{"formula": "PbCdO₃", "sg": "Pnma", "xc": "r²SCAN + spin-orbit coupling", "remark": "The undoped crystal's own electrons and holes change the coefficient by 10 μV/K or more up to 10¹⁹ per cm³ at 300 K, up to 10²⁰ at 600 K and up to 10²¹ at 900 K, and the second set's often at heavier doping and lower temperature too. Those values, of which some even have their sign reversed, hang on the gap, and on giving electrons and holes the same relaxation time. r2SCAN usually makes a gap too narrow. HSE06 gives these bands a gap of 0.80 eV", "Seebeck coefficient at zero doping and T = 300 K [μV K⁻¹]": -234, "Seebeck coefficient at zero doping and T = 600 K [μV K⁻¹]": -128, "Seebeck coefficient at zero doping and T = 900 K [μV K⁻¹]": -107}
{"formula": "GdMoO₄Br", "sg": "P1̄", "case": "calculated at 300 K", "xc": "r2SCAN", "median mean free path of heat carriers [nm]": 5.5, "median phonon group velocity (heat-carrying modes) [km/s]": 1.7, "κ-weighted median phonon relaxation time [ps]": 3.4}
{"formula": "Zr₂Pd₂AlBi", "sg": "I4̄2d", "case": "p-type transport", "xc": "r²SCAN + spin-orbit coupling", "remark": "The undoped crystal's own electrons and holes change the coefficient by 10 μV/K or more up to 10¹⁹ per cm³ at 600 K and up to 10²⁰ at 900 K, and the second set's often at heavier doping and lower temperature too. Those values, of which some even have their sign reversed, hang on the gap, and on giving electrons and holes the same relaxation time. HSE06 gives these bands a gap of 0.68 eV", "thermopower S with 1e+18 carriers/cm³ at 900 K [μV K⁻¹]": -191, "thermopower S with 1e+19 carriers/cm³ at 900 K [μV K⁻¹]": -27, "thermopower S with 1e+20 carriers/cm³ at 900 K [μV K⁻¹]": 358, "thermopower S with 1e+21 carriers/cm³ at 900 K [μV K⁻¹]": 198}
{"formula": "caustic potash (KOH)", "sg": "P2₁/c", "case": "p-type transport", "xc": "r²SCAN + spin-orbit coupling", "thermopower S with 1e+18 carriers/cm³ at 600 K [μV K⁻¹]": 737, "thermopower S with 1e+19 carriers/cm³ at 600 K [μV K⁻¹]": 539, "thermopower S with 1e+20 carriers/cm³ at 600 K [μV K⁻¹]": 340, "thermopower S with 1e+21 carriers/cm³ at 600 K [μV K⁻¹]": 144}
{"formula": "In2GeS4", "sg": "C2/m", "xc": "r2SCAN", "theoretical minimum direct band gap [eV]": 1.34}
{"formula": "BaYAuTe₃", "sg": "Cmcm", "xc": "r²SCAN+rVV10", "theoretical spin-orbit-corrected direct band-gap energy [eV]": 0.95}
{"formula": "ZnMoO4", "sg": "P21/c", "xc": "r2SCAN", "ω_LO,max [1/cm]": 971}
{"formula": "SrBiO₂I", "sg": "Cmcm", "xc": "r2SCAN", "maximum phonon frequency [1/cm]": 563, "highest zone-center longitudinal optical phonon frequency [1/cm]": 563, "first moment of the normalized phonon density of states [1/cm]": 212, "equivalent Debye temperature for the first phonon frequency moment [K]": 407, "max. phononic bandgap width [1/cm]": 27, "E_ZPE [meV atom⁻¹]": 39.4}